DFT results

When a C dangling bond (backed by three Si) with added SH near the interface of SiO2 on the polar faces of 4H-SiC (1.0 Å into the 4H-SiC from interface 2, the C face, (000-1), of 4H-SiC against SiO2) is calculated with r²SCAN (remark: one site in one model; the site was built around H, so may be tight; a lower structure may be missing; its depth differs with its charge; not checked against measurements), the passivation reaction energy (negative if exothermic) exchanging atoms with orthorhombic S8 and H2 molecules (Fermi level at mid-gap of 4H-SiC) is 0.45 eV and the energy of passivation by H2S with release of 1/2 H2 (exothermic if negative), Fermi level at mid-gap of 4H-SiC is 0.74 eV.